Simulation summary

GeP2S6 [R3] by r²SCAN+rVV10 => stiffness coefficient c11 102 GPa, stiffness coefficient c12 23.8 GPa, stiffness coefficient c13 1.4 GPa, stiffness coefficient c33 36.1 GPa, stiffness coefficient c44 7.1 GPa, stiffness coefficient c14 -0.7 GPa